DFT results

PBEsol gives TaMoN (P4/nmm) an electronic density of states near the Fermi level (within about 0.2 eV) of 0.266 states/eV per atom.
HSE06 gives substitutional Hf on the Al site in B3 aluminum antimonide (on 1 of 27 sublattice sites) (remark: doubtful: it includes the strain energy of another functional's geometry) a ΔE$_{sub}$ of 1.71 eV.
AM05 predicts that substitutional Zn on the Hg site (site 3 of 3) in MgCd$_{4}$Hg$_{3}$S$_{8}$ (P3m1) (on 1 of 9 sublattice sites) (remark: doubtful: it includes the strain energy of another functional's geometry) has a ΔE$_{sub}$ of -0.77 eV.
HSE06 gives Cr$_{2}$WMoN$_{4}$ (P$\bar{6}$m2) a calculated band-gap energy of 0.00 eV.
LDA gives substitutional Re on the Ti site in B1 titanium monocarbide (dopant: Re, 12.5%) an electronic density of states near the Fermi level (within about 0.4 eV) of 0.333 states/eV per atom.
PBEsol predicts that La$_{2}$Au$_{4}$GaGe$_{3}$ (C222) has an electronic density of states near the Fermi level (within about 0.4 eV) of 0.359 states/eV per atom.
rev-vdW-DF2 predicts that substitutional Ga on the Sn site (site 1 of 2) in HfSn$_{2}$PtSe$_{8}$ (P3m1) (on 1 of 6 sublattice sites) has a ΔE$_{sub}$ of 0.33 eV.
HSE06 gives HgIn$_{4}$P$_{4}$S (11$\bar{2}$0) (R3m) (8.3 Å thick) an electron affinity of 3.83 eV.